NH4CaBr3 [P2_1] was studied in HSE06, where its calculated bandgap energy equals 5.66 eV.
ScZn2Al [Ama2] was studied in r²SCAN, where its calculated bandgap energy equals 0.00 eV.
Cs2Cd2Se2S [C2/m] was studied in HSE06, where its calculated bandgap energy equals 2.37 eV.
SrPtSn2 [Immm] was studied in r²SCAN, where its calculated bandgap energy equals 0.00 eV.
Within HSE06, Ti3SnN2 [P6_3/mmc] is found to have a calculated bandgap energy of 0.00 eV.
Within HSE06, LaMnN3 [P-1] is found to have a calculated bandgap energy of 1.54 eV.
Within HSE06, CoV3O8 [P1] is found to have a calculated bandgap energy of 2.18 eV.
Within HSE06, Fe(SO4)2 [P1] is found to have a calculated bandgap energy of 0.46 eV.
CsHoS2 [R-3m] was studied in HSE06 (remark: 4f levels left out), where its calculated bandgap energy equals 2.99 eV.
Si [P2_1/m] was studied in HSE06, where its calculated bandgap energy equals 1.38 eV. Experimentally, Si (Fd-3m) has a band gap of 1.14 eV (undoped).
Within GW (G0W0 from r2SCAN), beta-Ca2SiO4 [P21/c] is found to have a calculated bandgap energy of 7.85 eV.
Lu2CdSe4 [Fd-3m] was studied in r2SCAN+rVV10, where its calculated bandgap energy equals 1.05 eV.
Within HSE06, Na2UPuN4 [P2/m] is found to have a calculated bandgap energy of 1.91 eV.
Na2NpBr6 [P4_2/mnm] was studied in r2SCAN+U, where its calculated bandgap energy equals 1.89 eV.
TlAgCrCl6 [C2] was studied in HSE06, where its calculated bandgap energy equals 1.01 eV.
Na2Cr(CO3)(PO4) [P2_1/m] was studied in r2SCAN+U, where its calculated bandgap energy equals 3.71 eV.